* Sr2VNbO6 (strontium vanadium niobium oxide) (C2/m, No. 12), lutetium-on-strontium substitution (Lu_Sr), 1 in every 6 substituted: GGA-PBEsol unit cell dimension a 9.561 angstrom, b 5.558 angstrom, unit-cell parameter c 5.547 angstrom, ⟨dNN⟩ (dopant site, 12-fold coordination) 2.719 angstrom, relative variation of the volume per atom -0.182 %
* intermetallic ZrRhPdNi (Pmmm, No. 47), zinc-on-rhodium substitution (Zn_Rh), 1 in every 8 substituted: GGA-PBEsol unit cell dimension a 3.845 angstrom, b 3.826 angstrom, unit-cell parameter c 3.927 angstrom, ⟨dNN⟩ (dopant site, 12-fold coordination) 2.734 angstrom, relative variation of the volume per atom 0.082 %